{"compound": "HfN", "space_group": "No. 194", "method": "revTPSS", "E_form [eV/atom]": -1.85, "experimental value": "HfN (B1, Fm-3m): formation enthalpy = -88.2 kcal/mol (298 K)"}
{"compound": "γ-Ca2SiO4", "method": "HSE06 with spin-orbit coupling where it matters, over all directions", "conduction-band effective mass [m0]": 0.57}